Calculated properties

1. Sr2CuNi3P4 (space group P-4m2, no. 115), point defect Ni_{P}^0 (site 2 of 3), supercell of 30 atoms: DFT (r2SCAN) mean radial displacement of the defect's first coordination shell (positive outward) 0.104 Å, maximum atomic displacement in the host lattice 0.190 Å